Compound & Space group & Functional & Equilibrium volume V_0 from ML force field relaxation only (no DFT relaxation) [Å³/atom] & Formation energy from a machine-learning potential on its own relaxed structure without DFT relaxation [eV atom⁻¹] & MLIP energy above competing phases (MLIP-relaxed structure, no DFT relaxation) [meV/atom] \\
\hline
Li2BaNiCuN2 & I-4m2 & a learned potential, on a structure that the potential relaxed and DFT didn't & 14.06 & -0.397 & 19 \\
Hf3P2S3 & C2/m & a learned potential, on a structure that the potential relaxed and DFT didn't & 20.41 & -1.426 & 159 \\
Ta4NiH5 & P2/m & a learned potential, on a structure that the potential relaxed and DFT didn't & 9.67 & -0.063 & 128 \\
AuInO3 & C2/m & a learned potential, on a structure that the potential relaxed and DFT didn't & 14.30 & -0.778 & 228 \\
La4Ga2P & I-42d & a learned potential, on a structure that the potential relaxed and DFT didn't & 28.03 & -0.812 & 71 \\
MnBe6Al2 & Imm2 & a learned potential, on a structure that the potential relaxed and DFT didn't & 9.51 & -0.129 & -23 \\
ReN & Pm-3m & a learned potential, on a structure that the potential relaxed and DFT didn't & 10.92 & 0.112 & 138 \\
GdBC2 & P42/mbc & a learned potential, on a structure that the potential relaxed and DFT didn't & 10.31 & -0.246 & 219 \\
Pt3GeSe5 & P21 & a learned potential, on a structure that the potential relaxed and DFT didn't & 19.06 & -0.300 & 187 \\
TiHg4 & I4/m & a learned potential, on a structure that the potential relaxed and DFT didn't & 20.20 & 0.040 & 117 \\
NaNiPdGaS4 & I-4 & a learned potential, on a structure that the potential relaxed and DFT didn't & 18.11 & -0.660 & 158 \\
HB3O5 & P21 & a learned potential, on a structure that the potential relaxed and DFT didn't & 6.81 & -2.373 & 62 \\
Na48MoO27 & F-43m & a learned potential, on a structure that the potential relaxed and DFT didn't & 14.59 & -1.418 & 82 \\
Ca2CuGeAs2 & R3m & a learned potential, on a structure that the potential relaxed and DFT didn't & 22.07 & -0.700 & 164 \\
Cs2AgCu2BeF10 & Cm & a learned potential, on a structure that the potential relaxed and DFT didn't & 15.55 & -2.361 & 3 \\
TiVGa & P63/mmc & a learned potential, on a structure that the potential relaxed and DFT didn't & 14.86 & -0.355 & 9 \\